We ran GGA-PBE on ordered ZnSe0.5Te0.5 (P3m1) and found that its hole effective mass (harmonic mean over directions) is 0.196 m_e, its G_VRH is 23.54 GPa, its VRH Young's modulus is 60.94 GPa, its C11 is 82.31 GPa and its C12 is 36.03 GPa.